* BaNi3 [R-3m], ε_[0001] = -2%, uniaxial: r2SCAN lowest optical phonon frequency at Γ (imaginary shown as negative) 46.60 cm^-1
* Ag2GeS3 [Cmc21]: r2SCAN lowest optical phonon frequency at Γ (imaginary shown as negative) 26.25 cm^-1
* Ba6HfO8 [Fm-3m]: PBEsol lowest optical phonon frequency at Γ (imaginary shown as negative) 20.95 cm^-1
* V3C2N [Immm], +1% equibiaxial strain in (001): PBEsol lowest optical phonon frequency at Γ (imaginary shown as negative) 91.05 cm^-1